First-principles data

Calculations on an O atom (bonded to 1 In, 1 Ga and 2 Zn; 2.81 Å from the defect) at interstitial H (charge -1; as a hydroxyl; nearest metals Ga at 2.3 Å, In at 2.7 Å, In at 2.8 Å, In at 3.1 Å and Ga at 3.2 Å) in amorphous oxide with a metal composition of In:Ga:Zn = 2:3:1 with r2SCAN meta-GGA (remark: such values missed their lab check; a learned potential made the glass; it may ionize in a larger cell; metals trap two of the electrons, and in HSE06 such forms are almost never as stable as charge +1) yield an oxygen-17 quadrupolar coupling C_Q of 2.34 MHz and a quadrupolar asymmetry parameter ηQ of 0.41.

Calculations on an O atom (bonded to 3 In and 1 Ga; 2.49 Å from the defect) at an O vacancy (charge 0; the missing O was bonded to 2 In and 1 Ga; nearest metals In at 1.5 Å, In at 2.0 Å, Ga at 2.1 Å, Ga at 3.2 Å and Zn at 3.4 Å) in amorphous oxide with a metal composition of In:Ga:Zn = 2:1:2 with LAK on r²SCAN geometries (remark: such values missed their lab check; a learned potential made the glass) yield an oxygen-17 quadrupolar coupling C_Q of -2.54 MHz.

With r2SCAN meta-GGA, we obtain for an O atom (bonded to 1 In and 3 Zn; 3.33 Å from the defect) at an O vacancy (charge 0; the missing O was bonded to 1 In, 1 Ga and 2 Zn; nearest metals Zn at 1.6 Å, Zn at 1.6 Å, In at 2.0 Å, Ga at 2.3 Å and Zn at 3.3 Å) in amorphous oxide with a metal composition of In:Ga:Zn = 2:1:3 (remark: such values missed their lab check; a learned potential made the glass) an oxygen-17 quadrupolar coupling C_Q of 2.93 MHz and a quadrupolar asymmetry parameter ηQ of 0.39.

With LAK on r²SCAN geometries, we obtain for an O atom (bonded to 2 Ga and 1 Zn at 1.81 to 2.01 Å) in amorphous InGaZnO4 (cooled at 3 K/ps) (defect-free, quenched sample 6) (remark: such values missed their lab check; a learned potential made the glass) an oxygen-17 quadrupolar coupling C_Q of 4.86 MHz.

With HSE06 on r²SCAN geometries, we obtain for an O atom (bonded to 1 In and 2 Ga; to 2 In and 2 Ga without the defect; 3.22 Å from the defect) at an O vacancy (charge +2; the missing O was bonded to 3 Ga; nearest metals Ga at 2.1 Å, Ga at 2.5 Å, Ga at 2.8 Å, Ga at 3.1 Å and Ga at 3.2 Å) in amorphous oxide of In and Ga in the atomic ratio 1:5 (remark: such values missed their lab check; a learned potential made the glass) an oxygen-17 quadrupolar coupling C_Q of 4.92 MHz.

With LAK on r²SCAN geometries, we obtain for an O atom (bonded to 1 In and 3 Zn; 3.36 Å from the defect) at interstitial H (charge +1; as a hydroxyl; nearest metals Zn at 2.3 Å, Zn at 2.3 Å, Zn at 2.6 Å, In at 2.6 Å and In at 2.8 Å) in amorphous oxide of In and Zn in the atomic ratio 1:1 (remark: such values missed their lab check; a learned potential made the glass) an oxygen-17 quadrupolar coupling C_Q of -1.87 MHz.

With LAK on r²SCAN geometries, we obtain for an O atom (bonded to 1 In and 3 Zn; 3.41 Å from the defect) at an O vacancy (charge +2; the missing O was bonded to 2 In and 2 Zn; nearest metals Zn at 2.2 Å, In at 2.5 Å, In at 2.6 Å, Zn at 2.7 Å and Zn at 3.1 Å) in amorphous oxide of In and Zn in the atomic ratio 1:2 (remark: such values missed their lab check; a learned potential made the glass) an oxygen-17 quadrupolar coupling C_Q of -1.12 MHz.

Calculations on an O atom (bonded to 1 In and 2 Ga at 1.82 to 2.12 Å) in amorphous oxide of In and Ga in the atomic ratio 1:2 (defect-free, quenched sample 8) with r²SCAN with semicore states (remark: such values missed their lab check; a learned potential made the glass) yield an oxygen-17 quadrupolar coupling C_Q of 5.01 MHz.

With r2SCAN meta-GGA, we obtain for an O atom (bonded to 1 In and 2 Zn; 3.80 Å from the defect) at an O vacancy holding one H (charge -1; as H on metal; the missing O was bonded to 4 In; nearest metals In at 1.9 Å, In at 2.0 Å, In at 2.3 Å, In at 2.9 Å and Zn at 3.7 Å) in amorphous oxide of In and Zn in the atomic ratio 5:1 (remark: such values missed their lab check; a learned potential made the glass; it may ionize in a larger cell; metals trap two of the electrons, and in HSE06 such forms are almost never as stable as charge +1; the sign means little, as η is near 1) an oxygen-17 quadrupolar coupling C_Q of -3.36 MHz and a quadrupolar asymmetry parameter ηQ of 0.96.

With LAK on r²SCAN geometries, we obtain for an O atom (bonded to 3 Ga; 3.38 Å from the defect) at an O vacancy with one H 3.0 Å away (charge -1; as H on metal; the missing O was bonded to 3 Ga; the metals nearest to the vacant site are Ga at 1.5 Å, Ga at 1.8 Å, Ga at 2.3 Å, Ga at 3.2 Å and Ga at 3.5 Å) in amorphous Ga2O3 (remark: such values missed their lab check; a learned potential made the glass; metals trap two of the electrons) an oxygen-17 quadrupolar coupling C_Q of 5.41 MHz.

Calculations on an O atom (bonded to 1 In and 3 Zn at 1.96 to 2.47 Å) in amorphous oxide of In and Zn in the atomic ratio 1:3 (defect-free, quenched sample 5) with r²SCAN with semicore states (remark: such values missed their lab check; a learned potential made the glass) yield an oxygen-17 quadrupolar coupling C_Q of -2.28 MHz.

With LAK on r²SCAN geometries, we obtain for an O atom (bonded to 2 Ga and 2 Zn; 2.62 Å from the defect) at an O vacancy (charge +2; the missing O was bonded to 2 Ga and 1 Zn; nearest metals Ga at 1.6 Å, Ga at 2.0 Å, Zn at 2.0 Å, Zn at 3.0 Å and Zn at 3.4 Å) in amorphous oxide of Ga and Zn in the atomic ratio 1:1 (remark: such values missed their lab check; a learned potential made the glass; includes a lasting rearrangement of the glass) an oxygen-17 quadrupolar coupling C_Q of -3.83 MHz.

Calculations on an O atom (bonded to 2 In, 1 Ga and 1 Zn; 3.35 Å from the defect) at interstitial H (charge +1; as a hydroxyl; nearest metals In at 2.6 Å, In at 2.6 Å, Ga at 2.6 Å, Ga at 2.7 Å and In at 3.0 Å) in amorphous oxide with a metal composition of In:Ga:Zn = 3:2:1 with LAK on r²SCAN geometries (remark: such values missed their lab check; a learned potential made the glass) yield an oxygen-17 quadrupolar coupling C_Q of 3.00 MHz.

With LAK on r²SCAN geometries, we obtain for an O atom (bonded to 2 Ga and 1 Zn; 3.94 Å from the defect) at interstitial H (charge +1; as a hydroxyl; nearest metals Ga at 2.4 Å, Ga at 2.5 Å, Zn at 2.6 Å, Zn at 2.7 Å and Ga at 2.9 Å) in amorphous oxide with a metal composition of In:Ga:Zn = 1:3:6 (remark: such values missed their lab check; a learned potential made the glass) an oxygen-17 quadrupolar coupling C_Q of 4.79 MHz.

With LAK on r²SCAN geometries, we obtain for an O atom (bonded to 1 Ga and 3 Zn; 3.86 Å from the defect) at an O vacancy (charge +2; the missing O was bonded to 3 Ga; nearest metals Ga at 2.5 Å, Ga at 3.3 Å, Zn at 3.3 Å, Zn at 3.4 Å and Ga at 3.5 Å) in amorphous Ga-Zn oxide (Ga:Zn = 2:1) (remark: such values missed their lab check; a learned potential made the glass; includes a lasting rearrangement of the glass; the sign means little, as η is near 1) an oxygen-17 quadrupolar coupling C_Q of 0.71 MHz.

With r²SCAN with semicore states, we obtain for an O atom (bonded to 4 In at 2.11 to 2.25 Å) in amorphous oxide of In and Ga in the atomic ratio 3:1 (defect-free, quenched sample 7) (remark: such values missed their lab check; a learned potential made the glass) an oxygen-17 quadrupolar coupling C_Q of 3.57 MHz.

With HSE06 on r²SCAN geometries, we obtain for an O atom (bonded to 3 In; 2.73 Å from the defect) at interstitial H (charge -1; as a hydroxyl; nearest metals In at 2.4 Å, In at 2.5 Å, In at 2.7 Å, In at 2.9 Å and In at 2.9 Å) in In₂O₃ in the amorphous phase (remark: such values missed their lab check; a learned potential made the glass; it may ionize in a larger cell; metals trap two of the electrons, and in HSE06 such forms are almost never as stable as charge +1; includes a lasting rearrangement of the glass) an oxygen-17 quadrupolar coupling C_Q of 4.44 MHz.

With LAK on r²SCAN geometries, we obtain for an O atom (bonded to 1 In and 3 Zn; 3.27 Å from the defect) at interstitial H (charge -1; as H on metal; nearest metals Zn at 1.6 Å, In at 2.0 Å, In at 3.3 Å, In at 3.3 Å and Zn at 3.4 Å) in amorphous oxide with a metal composition of In:Ga:Zn = 5:1:6 (remark: such values missed their lab check; a learned potential made the glass; usually not the lowest form at this charge) an oxygen-17 quadrupolar coupling C_Q of 2.01 MHz.

Calculations on an O atom (bonded to 1 Ga and 2 Zn at 1.81 to 1.99 Å) in amorphous oxide of Ga and Zn in the atomic ratio 1:5 (defect-free, quenched sample 3) with r²SCAN with semicore states (remark: such values missed their lab check; a learned potential made the glass) yield an oxygen-17 quadrupolar coupling C_Q of -4.17 MHz.

Calculations on an O atom (bonded to 2 Ga and 2 Zn; 3.25 Å from the defect) at an O vacancy holding one H (charge -1; as H on metal; the missing O was bonded to 1 In, 1 Ga and 1 Zn; nearest metals Ga at 1.6 Å, Zn at 1.7 Å, In at 2.5 Å, Zn at 3.2 Å and Ga at 3.2 Å) in amorphous oxide with a metal composition of In:Ga:Zn = 1:2:1 with HSE06 on r²SCAN geometries (remark: such values missed their lab check; a learned potential made the glass; metals trap two of the electrons, and in HSE06 such forms are almost never as stable as charge +1) yield an oxygen-17 quadrupolar coupling C_Q of -2.29 MHz.

Calculations on an O atom (bonded to 3 In and 1 Ga at 2.05 to 2.25 Å) in amorphous oxide of In and Ga in the atomic ratio 2:1 (defect-free, quenched sample 8) with LAK on r²SCAN geometries (remark: such values missed their lab check; a learned potential made the glass) yield an oxygen-17 quadrupolar coupling C_Q of -3.09 MHz.

Calculations on an O atom (bonded to 3 Ga and 1 Zn; to 2 Ga and 1 Zn without the defect; 2.54 Å from the defect) at an O vacancy with one H 2.0 Å away (charge -1; as H on metal; the missing O was bonded to 3 Ga; the metals nearest to the vacant site are Ga at 1.2 Å, Ga at 1.5 Å, Ga at 2.9 Å, Ga at 3.3 Å and Ga at 3.5 Å) in amorphous oxide of Ga and Zn in the atomic ratio 5:1 with r2SCAN meta-GGA (remark: such values missed their lab check; a learned potential made the glass; metals trap two of the electrons; includes a lasting rearrangement of the glass) yield an oxygen-17 quadrupolar coupling C_Q of 2.54 MHz and a quadrupolar asymmetry parameter ηQ of 0.46.

Calculations on an O atom (bonded to 2 Ga and 2 Zn; 3.86 Å from the defect) at interstitial H (charge +1; as a hydroxyl; nearest metals Zn at 2.5 Å, Ga at 2.5 Å, Zn at 2.6 Å, Zn at 2.9 Å and Zn at 3.1 Å) in amorphous Ga-Zn oxide (Ga:Zn = 1:2) with r2SCAN meta-GGA (remark: such values missed their lab check; a learned potential made the glass) yield an oxygen-17 quadrupolar coupling C_Q of -3.31 MHz and a quadrupolar asymmetry parameter ηQ of 0.75.

Calculations on an O atom (bonded to 2 In and 2 Zn at 1.98 to 2.21 Å) in amorphous oxide of In and Zn in the atomic ratio 1:5 (defect-free, quenched sample 5) with LAK on r²SCAN geometries (remark: such values missed their lab check; a learned potential made the glass) yield an oxygen-17 quadrupolar coupling C_Q of 1.69 MHz.